Computed values

Calculations on monoclinic ZrVSe₂Te₂ (space group P2/m, no. 10) with PBEsol+DMFT yield a maximum long-time d-shell magnetic moment in the paramagnetic phase of 1.343 Bohr magnetons, a maximum instantaneous local moment of a d shell of 2.203 Bohr magnetons and a quasiparticle mass enhancement of 2.367.
With HSE, we obtain for orthorhombic W₂AlNi (space group Pmm2, no. 25) (lattice fixed to that of W₂IrNi) a theoretical energy band gap of 0.00 eV.
With r²SCAN, we obtain for monoclinic Mg₂LiInSe₄ (space group Cm, no. 8) an E_f of -1.24 eV per atom.
With r²SCAN0, we obtain for tetragonal ordered MgS₀.₅Te₀.₅ (space group I4̄2d, no. 122) (under 3 GPa pressure) a theoretical Eg^dir of 4.461 eV.